DFT results

## Ra₆PuO₈ (Fm3̄m)
r²SCAN+U results
site moments (Pu): 3.60 μB

## SrLaMgRuO₆ (Pc)
HSE results
calculated band gap: 2.74 eV